{"compound": "Al2Pd5Si", "space_group": "Pbam", "method": "r²SCAN", "states at the Fermi level per eV per atom of its element (Pd 4d)": 0.25, "states at the Fermi level per eV per atom of its element (Al 3p)": 0.40, "states at the Fermi level per eV per atom of its element (Si 3p)": 0.29}
{"compound": "Cr3Mo5", "space_group": "Cmmm", "method": "r²SCAN", "states at the Fermi level per eV per atom of its element (Mo 4d)": 0.46, "states at the Fermi level per eV per atom of its element (Cr 3d)": 0.46}
{"compound": "BaSO3", "space_group": "P21/m", "method": "r²SCAN", "mean Bader basin volume (Ba) [Å³]": 23.9, "mean Bader basin volume (S) [Å³]": 11.0, "mean Bader basin volume (O) [Å³]": 15.6}
{"compound": "BiYbSr2Na3As2", "space_group": "Amm2", "method": "r²SCAN+rVV10", "absorption of a small sphere in water (400 to 700 nm) [μm²/μm³]": 5.3, "absorption of a small sphere in water (700 to 1350 nm) [μm²/μm³]": 1.3}